Computed values

Compound  Symmetry  Method  Result
YMgPt  Pnma  r²SCAN  mean atoms-in-molecules (AIM) charge on Y 1.68 e; mean atoms-in-molecules (AIM) charge on Mg 1.46 e; mean atoms-in-molecules (AIM) charge on Pt -3.14 e
Mg3Mn5O4(BO3)4  P1  r2SCAN+U  mean atoms-in-molecules (AIM) charge on Mg 1.77 e; mean atoms-in-molecules (AIM) charge on Mn 1.79 e; mean atoms-in-molecules (AIM) charge on B 2.41 e; mean atoms-in-molecules (AIM) charge on O -1.49 e
Ti6PdAs2  P-62m  r²SCAN  mean atoms-in-molecules (AIM) charge on Ti 1.04 e; mean atoms-in-molecules (AIM) charge on Pd -2.38 e; mean atoms-in-molecules (AIM) charge on As -1.93 e
Sc$_{2}$HfInC  P4/mmm  r²SCAN  mean atoms-in-molecules (AIM) charge on Sc 1.52 e; mean atoms-in-molecules (AIM) charge on Hf 1.34 e; mean atoms-in-molecules (AIM) charge on In -1.99 e; mean atoms-in-molecules (AIM) charge on C -2.39 e
ordered Rb$_{0.5}$K$_{0.5}$TlI$_{2}$  P2/m  r2SCAN+rVV10  mean atoms-in-molecules (AIM) charge on Rb 0.81 e; mean atoms-in-molecules (AIM) charge on K 0.83 e; mean atoms-in-molecules (AIM) charge on Tl 0.60 e; mean atoms-in-molecules (AIM) charge on I -0.71 e
ScFe$_{4}$P$_{2}$  P4$_{2}$/mnm  r²SCAN  mean atoms-in-molecules (AIM) charge on Sc 1.61 e; mean atoms-in-molecules (AIM) charge on Fe 0.25 e; mean atoms-in-molecules (AIM) charge on P -1.31 e
Sr2GeO4  Pna21  r²SCAN  mean atoms-in-molecules (AIM) charge on Sr 1.63 e; mean atoms-in-molecules (AIM) charge on Ge 2.36 e; mean atoms-in-molecules (AIM) charge on O -1.41 e
ordered Cs$_{0.5}$Rb$_{1.5}$HgPb  Pm  r²SCAN  mean atoms-in-molecules (AIM) charge on Cs 0.66 e; mean atoms-in-molecules (AIM) charge on Rb 0.70 e; mean atoms-in-molecules (AIM) charge on Hg -0.54 e; mean atoms-in-molecules (AIM) charge on Pb -0.85 e
V$_{3}$W$_{2}$Mo$_{3}$  Immm  r²SCAN  mean atoms-in-molecules (AIM) charge on V 0.70 e; mean atoms-in-molecules (AIM) charge on W -0.31 e; mean atoms-in-molecules (AIM) charge on Mo -0.49 e
Yb$_{2}$Pd$_{6}$In$_{13}$  C2/m  r²SCAN  mean atoms-in-molecules (AIM) charge on Yb 1.37 e; mean atoms-in-molecules (AIM) charge on Pd -0.90 e; mean atoms-in-molecules (AIM) charge on In 0.21 e
Sc$_{2}$ZrAl$_{6}$  P6/mmm  r²SCAN  mean atoms-in-molecules (AIM) charge on Sc 1.35 e; mean atoms-in-molecules (AIM) charge on Zr 1.06 e; mean atoms-in-molecules (AIM) charge on Al -0.63 e
LaMgSiH  P4/nmm  r²SCAN  mean atoms-in-molecules (AIM) charge on La 1.61 e; mean atoms-in-molecules (AIM) charge on Mg 1.51 e; mean atoms-in-molecules (AIM) charge on Si -2.45 e; mean atoms-in-molecules (AIM) charge on H -0.66 e
Ti$_{3}$AuZn$_{2}$  P4/mmm  r²SCAN  mean atoms-in-molecules (AIM) charge on Ti 1.11 e; mean atoms-in-molecules (AIM) charge on Au -1.25 e; mean atoms-in-molecules (AIM) charge on Zn -1.04 e
Tl$_{2}$BeSnF$_{6}$  P1  r²SCAN  mean atoms-in-molecules (AIM) charge on Tl 0.86 e; mean atoms-in-molecules (AIM) charge on Be 1.78 e; mean atoms-in-molecules (AIM) charge on Sn 1.60 e; mean atoms-in-molecules (AIM) charge on F -0.85 e
LiTl$_{2}$CoF$_{6}$  Immm  r2SCAN+U  mean atoms-in-molecules (AIM) charge on Li 0.94 e; mean atoms-in-molecules (AIM) charge on Tl 0.90 e; mean atoms-in-molecules (AIM) charge on Co 1.96 e; mean atoms-in-molecules (AIM) charge on F -0.78 e
KTlF$_{3}$  P$\bar{1}$  r²SCAN  mean atoms-in-molecules (AIM) charge on K 0.90 e; mean atoms-in-molecules (AIM) charge on Tl 1.39 e; mean atoms-in-molecules (AIM) charge on F -0.77 e
Ba$_{8}$SbP$_{4}$  F$\bar{4}$3m  r2SCAN+rVV10  mean atoms-in-molecules (AIM) charge on Ba 1.25 e; mean atoms-in-molecules (AIM) charge on Sb -1.94 e; mean atoms-in-molecules (AIM) charge on P -1.92 e
AuCr$_{3}$O$_{8}$  C2/m  r2SCAN+U  mean atoms-in-molecules (AIM) charge on Au 0.75 e; mean atoms-in-molecules (AIM) charge on Cr 2.14 e; mean atoms-in-molecules (AIM) charge on O -0.90 e
ZrNbZn$_{17}$  R3m  r²SCAN  mean atoms-in-molecules (AIM) charge on Zr 1.44 e; mean atoms-in-molecules (AIM) charge on Nb 0.92 e; mean atoms-in-molecules (AIM) charge on Zn -0.14 e
Ti$_{5}$Ir$_{4}$Zn  P4/mmm  r²SCAN  mean atoms-in-molecules (AIM) charge on Ti 1.47 e; mean atoms-in-molecules (AIM) charge on Ir -1.62 e; mean atoms-in-molecules (AIM) charge on Zn -0.87 e
Nb5Rh6Au  Immm  r²SCAN  mean atoms-in-molecules (AIM) charge on Nb 1.14 e; mean atoms-in-molecules (AIM) charge on Rh -0.83 e; mean atoms-in-molecules (AIM) charge on Au -0.67 e
Pb(XeF2)3(PF6)2  C2/m  r2SCAN+rVV10  mean atoms-in-molecules (AIM) charge on Pb 1.74 e; mean atoms-in-molecules (AIM) charge on P 3.99 e; mean atoms-in-molecules (AIM) charge on Xe 1.29 e; mean atoms-in-molecules (AIM) charge on F -0.75 e
BaPr2Sc2O7  P42/mnm  r²SCAN  mean atoms-in-molecules (AIM) charge on Ba 1.55 e; mean atoms-in-molecules (AIM) charge on Pr 2.17 e; mean atoms-in-molecules (AIM) charge on Sc 2.06 e; mean atoms-in-molecules (AIM) charge on O -1.43 e
aluminium telluride  R3  r2SCAN+rVV10  mean atoms-in-molecules (AIM) charge on Al 1.94 e; mean atoms-in-molecules (AIM) charge on Te -1.30 e